DFT results

| formula | space group | case | method | remark | result |
|---|---|---|---|---|---|
| GeSiO4 | Cmmm | (010) surface, 6.1 Å film | LDA | - | computed band gap 2.49 eV |
| Al1 Ga1 In1 P1 Sb2 | C222₁, #20 | - | PBE0 | - | computed band gap 1.58 eV |
| N2 Nb1 V1 (112̄0) surface | P3m1, #156 | film thickness 6.2 Å | PBE | doubtful | electronic DOS in a window of about ±0.2 eV centered on the Fermi energy 0.391 states/eV per atom |
| 2H-aluminium phosphide (101̄0) surface | - | film thickness 13.4 Å | r2SCAN | doubtful: it includes the strain energy of another functional's geometry | surface energy σ 0.92 J m-2 |
| Hf1 O12 Sr4 Ti2 Zr1 | I4/mmm, #139 | - | LDA | - | electron effective mass 0.62 mₑ |
| Ag2 Cu2 In4 Ni5 Pd3 | Cm, #8 | - | SevenNet-0 (machine-learned potential) | - | bulk modulus K 123 GPa |
| cubic lanthanum oxyfluoride (110) surface | F4̄3m, #216 | film thickness 6.1 Å | PBE | - | mean nearest-neighbour (NN) spacing 2.418 Å; slab thickness d between the centres of the outermost atoms 4.444 Å; minimum nearest-neighbour distance 2.339 Å |
| cobalt metastannate | R3̄, #148 | - | PBEsol | - | magnetization M 0.60 μB/atom |
| ordered Ta₀.₅Nb₀.₅C | - | film, in (110) orientation,, thickness ≈ 11 Å, indexed as {100} in the underlying cubic cell, W substituted for the outermost Nb | revPBE | - | work function φ 3.71 eV |
| Bi2Sb2STe5 | Pm | sheet, 1 layer | PBE+D3(BJ) | doubtful | IP 5.33 eV |
| Co1 O4 Sb1 (100) surface | I4̄m2, #119 | film thickness 3.9 Å | MACE-MPA-0 (machine-learned potential) | - | surface energy σ 0.57 J m-2 |
| Zn5S4Te | I-4m2 | - | HSEsol | - | computed Eg^dir 2.178 eV |